Computed values

vacuum-separated HfO₂ (001) slab containing 6 cation planes and constructed from the tetragonal structure (space group P42/nmc), (a, b, c) = (3.6, 3.6, 5.2) Å for indexing, 2:1 Cl-for-O exchange on both faces, 1 O replaced per face per 25 Å² cell by r2SCAN+rVV10 (remark: not checked against measurements; the film left that phase as it relaxed, and what it became depends on the search) -> layer-resolved ECoN, cation layer 1 from the higher-E_vac surface 5.5, layer-resolved ECoN, cation layer 2 from the higher-E_vac surface 6.5, layer-resolved ECoN, cation layer 3 from the higher-E_vac surface 6.7, layer-resolved ECoN, cation layer 4 from the higher-E_vac surface 6.7, layer-resolved ECoN, cation layer 5 from the higher-E_vac surface 6.8, layer-resolved ECoN, cation layer 6 from the higher-E_vac surface 5.4
Pca2_1 Hf₀.₅Zr₀.₅O₂ (001) slab in vacuum (6 cation layers), each surface takes up 1 H₂O per 26 Å² cell, polar direction c, Hf and Zr ordered in alternate layers, face polarities refer to the film as cut by r2SCAN+rVV10 (remark: not checked against measurements; the film left that phase as it relaxed, and what it became depends on the search) -> effective co-ordination number of cation layer 1, counting inwards from the face with positive bound polarisation charge 6.0, effective co-ordination number of cation layer 2, counting inwards from the face with positive bound polarisation charge 6.5, effective co-ordination number of cation layer 3, counting inwards from the face with positive bound polarisation charge 6.4, effective co-ordination number of cation layer 4, counting inwards from the face with positive bound polarisation charge 6.3, effective co-ordination number of cation layer 5, counting inwards from the face with positive bound polarisation charge 6.5, effective co-ordination number of cation layer 6, counting inwards from the face with positive bound polarisation charge 5.7